compound	space group	system	method	remark	result
Al3Sc	Pm-3m	Au migration by the vacancy mechanism, on Al's site, paired with a vacancy of Al, rich limits set by the pure elements or spontaneous vacancies, ignoring other compounds	PBEsol on r2SCAN geometries	the same calculation in r2SCAN missed its lab check; diffusion in real samples may be far faster	activation energy of diffusion with equilibrium vacancies (Al-rich) 2.82 eV; activation energy of diffusion with equilibrium vacancies (Sc-rich) 2.19 eV
MeSO3H adsorbed on bare Co(0001)	-	1.19 intact molecules per nm²	rev-vdW-DF2	at best metastable, as a reacted form is lower in r2SCAN+rVV10	shortest bond from adsorbate O to surface Co 2.11 Å
PCl$_{3}$ adsorbed at the hydroxylated (001) surface of anatase TiO$_{2}$, with a terminal OH density of 4.7 nm⁻²	-	0.78 intact molecules per nm²	r2SCAN+rVV10	not checked against measurements; the real surface's reconstruction is left out	adsorption energy (negative if bound) -0.54 eV
H-covered Si(111)	-	reaction Si2H6(g) + H* → SiH3* + SiH4(g) (exchange with a surface group; the molecule's Si atom gives one of its own H atoms to the leaving group, and takes the surface's) at a surface Si atom, 1.15 nm² cell	RPBE//r2SCAN+rVV10	not checked against measurements	adsorption energy before reaction (negative if bound) 0.19 eV; reaction energy (from the separated reactants to the separated products) -0.07 eV; reaction energy (from the separated reactants to the adsorbed products, before desorption) 0.02 eV; desorption energy of the gaseous product -0.09 eV
H/O/TiN(111) with a full O layer on the next-layer N sites and an H:O ratio of 1:3, H sitting on O	-	reaction O-H* + MoOCl4 → O-MoOCl3* + HCl, 0.93 nm² surface unit cell	r2SCAN+rVV10	-	length of the new Mo-O bond in the product 2.34 Å
Al$_{0.75}$Sc$_{0.25}$N (wurtzite), Ga content 16.7% of cation sites	-	(0001) film, +3% biaxial strain, one Al$_{28}$Sc$_{12}$Ga$_{8}$N$_{48}$ SQS	GGA-PBEsol	the same calculation in r2SCAN+rVV10 missed its lab check	optical permittivity perpendicular to c 5.50; optical permittivity along c 5.80
silicon carbide	F$\bar{4}$3m	under uniaxial tension along [100], all other stress components relaxed	r²SCAN	-	true tensile stress (at 15% tensile strain) 56.7 GPa; true tensile stress (at 17.5% tensile strain) 65.3 GPa; true tensile stress (at 20% tensile strain) 73.2 GPa; true tensile stress (at 22.5% tensile strain) 80.3 GPa; true tensile stress (at 25% tensile strain) 86.4 GPa; true tensile stress (at 27.5% tensile strain) 91.4 GPa
bare α-quartz SiO2(0001), closed by siloxane bridges	-	band of the C-H stretch of CH2 bonded to C and N (the higher in wavenumber of 2 such; one mode per cell) at the reacting site after the step Hf(NEtMe)4 → Hf(NEtMe)3* + NEtMe*, 1.4 nm² cell	r2SCAN+rVV10	the product may have lower forms	mean length of the stretching bonds 1.100 Å; Cartesian force constant between the bond's two atoms (along the bond) 27.7 eV/Å²
bare amorphous Al$_{2}$O$_{3}$ substrate	-	surface Al atom (bonded to 4 O, and to Cl of the adsorbate; 1.0 Å below the adsorbate-free surface's top heavy atom) beside intact adsorbed HfCl4, at a coverage of 0.90/nm²	r2SCAN ΔSCF on r2SCAN+rVV10 geometries	its lab check passed, but had no case like this; one small patch, and a learned potential made the glass; its calibration, in a metal, may not carry over; at best metastable, as a reacted form is lower	core-level Al 2p3/2 binding energy (from the vacuum level of the adsorbate-free surface, calibrated to one measured line) 80.57 eV
AlN (wurtzite), B content 16.7% of cation sites	-	(0001) film, -2% biaxial strain, one Al$_{40}$B$_{8}$N$_{48}$ SQS	r2SCAN+rVV10	-	density 3.424 g/cm³; effective polar phonon frequency (perpendicular to c) 709 cm-1; effective polar phonon frequency (along c) 536 cm-1
wurtzite Al0.75Sc0.25N with Mg on 2.08% of the cation sites and Zr on 2.08% of the cation sites	-	stress-free, one quasi-random Al34Sc12ZrMgN48 cell	r²SCAN	the same calculation in r2SCAN+rVV10 missed its lab check	electromechanical coupling kt² 15.2 %
Rh(acac)3 adsorbed on Rh(111) precovered with 0.6 acac per nm²	-	1.57 nm² cell, acac: acetylacetonate	rev-vdW-DF2	this method missed its lab check on clean surfaces	adsorption energy (negative if bound) -2.49 eV; change in adsorption energy from the clean surface (positive if weaker) -0.05 eV
single Ti adatom on a defect-free, free-standing h-BN monolayer	-	-	HSE06+rVV10 on r2SCAN+rVV10 geometries	the same calculation in r2SCAN+rVV10 missed its lab check	binding energy (at its deepest site, against the free atom, positive if bound) 0.70 eV; energy relative to the free atom (at the transition state for passing through) 4.40 eV
amorphous InGaO_x (In/Ga = 3/1)	-	O atom (bonded to 4 In; 2.35 Å from the defect) at interstitial H (charge -1; as H on metal; nearest metals In at 1.8 Å, In at 2.0 Å, Ga at 2.8 Å, In at 3.0 Å and Ga at 3.1 Å)	r²SCAN	not checked against measurements; a learned potential made the glass; usually not the lowest form at this charge; without the cell's charged background, about 0.2 eV higher per unit of positive charge; with the core hole its sign may differ	initial-state O 1s binding-energy shift (relative to its element's mean in the defect-free film) -0.19 eV; initial-state O 1s binding-energy shift (relative to the same atom without the defect) -0.11 eV
amorphous InZnO_x (In/Zn = 1/1)	-	O atom (bonded to 1 In and 2 Zn; 3.09 Å from the defect) at an O vacancy holding one H (charge +1; as H on metal; the missing O was bonded to 2 In and 1 Zn; nearest metals In at 2.0 Å, Zn at 2.1 Å, In at 2.2 Å, In at 3.1 Å and Zn at 3.7 Å)	r²SCAN	not checked against measurements; a learned potential made the glass; without the cell's charged background, about 0.2 eV higher per unit of positive charge; with the core hole its sign may differ	initial-state O 1s binding-energy shift (relative to its element's mean in the defect-free film) -0.24 eV; initial-state O 1s binding-energy shift (relative to the same atom without the defect) 0.10 eV
wurtzite GaN	P63mc	vacancy of N next to interstitial H, charge 0, Cs symmetry, local vibrational mode: the 2nd highest of 3, a bend or wag of H across its bonds to Ga and Ga	RPBE at r2SCAN's lattice	-	harmonic wavenumber 817 cm-1
Hf$_{0.5}$Zr$_{0.5}$O$_{2}$ in the polar orthorhombic Pca2_1 structure doped with Sn at 6.25% of cation sites and containing uncompensated O vacancies at 1.56% of O sites	-	fully relaxed, single Hf$_{15}$Zr$_{15}$Sn$_{2}$O$_{63}$ SQS	HSE	not checked against measurements	lattice constant a 5.275 Å; lattice constant b 5.037 Å; lattice constant c 5.083 Å
H at an O vacancy site in amorphous Ga Zn oxide with Ga and Zn in the atomic ratio 2:1	-	averaged over sites, Fermi level at E$_{C}$, chemical potentials from ½O$_{2}$ and ½H$_{2}$	DD-PBE0	a learned potential made the glass; not checked against measurements; some of its traps are shallow in r2SCAN, and may ionise in a larger cell	formation energy (charge -1) 3.92 eV
amorphous InGaZnO$_{4}$ with a low mass density of 5.53 g cm⁻³	-	O atom (bonded to 2 Ga and 1 Zn at 1.85 to 1.96 Å), melt-quench model no. 4, without defects	r2SCAN with semicore states	such values missed their lab check; a learned potential made the glass	quadrupole coupling C_Q of ¹⁷O 5.21 MHz
a-In–Ga–Zn–O with cation ratio In:Ga:Zn = 10:1:1	-	O atom (bonded to 3 In; 3.78 Å from the defect) at an O vacancy (charge +2; the missing O was bonded to 3 In; nearest metals In at 2.4 Å, In at 2.6 Å, In at 2.9 Å, In at 2.9 Å and Zn at 3.2 Å)	r²SCAN	not checked against measurements; a learned potential made the glass; without the cell's charged background, about 0.2 eV higher per unit of positive charge; with the core hole its sign may differ	initial-state O 1s binding-energy shift (relative to its element's mean in the defect-free film) -0.30 eV; initial-state O 1s binding-energy shift (relative to the same atom without the defect) -0.18 eV
the reaction MoO2(C2H4)I* → MoO2I* + C2H4* on Mo(110)	-	-	r2SCAN+rVV10//rev-vdW-DF2	this method puts whole depositions too far uphill; a bond is so stretched that an adsorbate may be little more than its pieces	reaction energy (each species adsorbed separately) -0.39 eV
a-In–Ga–Zn–O with cation ratio In:Ga:Zn = 4:1:1	-	O atom (neighbours Zn at 1.94 Å (which has 5 O), In at 2.04 Å (6 O), In at 2.05 Å (5 O); 3.16 Å from the defect) at an O vacancy (charge 0; the missing O was bonded to 3 In and 1 Zn; nearest metals In at 1.9 Å, In at 2.0 Å, In at 2.4 Å, Zn at 2.7 Å and Ga at 3.6 Å), broadening = 1 eV, energy calibrated to expt. ZnO peak	r2SCAN with half a core hole	not checked against measurements; a learned potential made the glass; it may ionize in a larger cell	peak cross-section of the O K-edge absorption (1st of 5 peaks) 0.83 Mb; peak cross-section of the O K-edge absorption (2nd of 5 peaks) 0.83 Mb; peak cross-section of the O K-edge absorption (3rd of 5 peaks) 0.76 Mb; peak cross-section of the O K-edge absorption (4th of 5 peaks) 0.72 Mb; peak cross-section of the O K-edge absorption (5th of 5 peaks) 0.73 Mb
single O atom on a pristine freestanding 1H-MoS$_{2}$ monolayer	-	-	transition-state theory on r2SCAN+rVV10	not checked against measurements; bonds of the sheet break open; rough, by a factor of ten or more; no tunnelling	log10 of the rate of crossing the barrier through the sheet in s⁻¹ (from where it lands, 25 °C) -45.9; log10 of the prefactor for crossing the barrier through the sheet in s⁻¹ (from where it lands, 25 °C) 12.6; log10 of the rate of crossing the barrier through the sheet in s⁻¹ (from where it lands, 400 °C) -13.4; log10 of the prefactor for crossing the barrier through the sheet in s⁻¹ (from where it lands, 400 °C) 12.5
Y(OH)$_{2}$(H$_{2}$O)-OSi(OH)$_{3}$ (solvent: water)	-	starting structure, before any attack on the bond at the dash	ωB97M-V/SMD//B3LYP-D4	-	Y-O Wiberg bond order (bond to the leaving group) 0.63; intrinsic atomic orbital charge on the central Y 1.64 e; intrinsic atomic orbital charge on the leaving O -1.03 e; HOMO energy -10.566 eV; LUMO energy (may be a diffuse state) 0.450 eV
an extra Ru atom in amorphous HfSiO4	-	charge 0, mean over cells	DD-PBE0 on r2SCAN geometries	not checked against measurements; a learned potential made the glass; an electronic state is unsure	barrier to migrate 10 Å from its lowest site 1.63 eV
missing N atom near the SiO$_{2}$-on-Si$_{3}$N$_{4}$ interface	-	6.2 Å from interface 2 in a-Si$_{3}$N$_{4}$, coordinated by 3 Si	r²SCAN	one site in one model; a nearby site is lower; a lower state of another sort isn't counted; includes a wider rearrangement of the stack; not converged with the cell's size; the same calculation in HSE06 missed its lab check	effective correlation energy U (charge +2) -0.42 eV
cubic calcium fluoride	-	Zn$_\text{i}$ center	r²SCAN	-	distance from the Zn atom to its nearest neighbour, F (charge +2) 2.16 Å; distance from the Zn atom to its nearest neighbour, F (charge 0) 2.48 Å; distance from the Zn atom to its nearest neighbour, F (charge -2) 2.56 Å
InP (F-43m) with S on 6.25% of the P sites (1.2×10²¹ cm⁻³)	-	periodic array of neutral dopants, at the undoped r2SCAN+rVV10 lattice, no spin-orbit coupling	r²SCAN	not checked against measurements	calculated band gap of the undoped host 1.076 eV
a-In–Ga–Zn–O with cation ratio In:Ga:Zn = 1:3:2	-	H atom (neighbours Ga at 1.68 Å (which has 3 O), Ga at 1.74 Å (3 O); nearest O at 2.75 and 2.79 Å) at an O vacancy holding two H (charge +2; as one H on metal and a hydroxyl; the missing O was bonded to 2 Ga and 1 Zn; nearest metals Ga at 1.9 Å, Ga at 2.0 Å, Zn at 2.9 Å, Ga at 3.3 Å and Ga at 3.3 Å)	LAK on r2SCAN geometries	such values missed their lab check, which had only other elements; a learned potential made the glass	quadrupole coupling C_Q of ²H 0.062 MHz; field-gradient asymmetry η 0.60
hydroxylated monoclinic ZrO$_{2}$($\bar{1}$11) facet bearing 4.5 bridging OH groups per square nanometer	-	reaction [C4H9S]* + HfCl4 → Cl* + [C4H9S]HfCl3 at a full inhibitor layer of butanethiol (bound by BuSH + OH* → C4H9S* + H2O; 3.0 per nm²), less one molecule per cell,, at a gas pressure of 10 Pa, in a 1.33 nm² simulation cell	transition-state theory on HSE06-D3(BJ)//r2SCAN+rVV10	not checked against measurements; from a constrained structure, not a true saddle; the adsorbed product is only the whole precursor, with a bridging ligand; the products lie above the transition state; the top may be a constrained point on the way into the layer; with estimated vibrations	log10 of the net rate per site in s⁻¹, ignoring competing reactions (150 °C) -24.3; log10 of the net rate per site in s⁻¹, ignoring competing reactions (250 °C) -15.9; log10 of the net rate per site in s⁻¹, ignoring competing reactions (350 °C) -10.2
an extra Ru atom in amorphous NbN	-	relaxed from the largest voids, mean over sites	r²SCAN	not checked against measurements; a learned potential made the glass; the glass settled further at some sites	solution energy (against bulk Ru) 0.50 eV
clean InAs(001)-β2(2×4)	-	reaction AsH3(g) → AsH2* + H* (dissociative adsorption) at the two atoms of one dimer (bare As and bare As), for a top dimer in a 2.96 nm² periodic cell	r2SCAN+rVV10	this method missed its lab check on barriers; the saddle may be that of another motion	activation barrier (from an intermediate) 1.44 eV; transition-state energy (relative to the separated reactants) 0.63 eV; reverse barrier (from an intermediate) 1.45 eV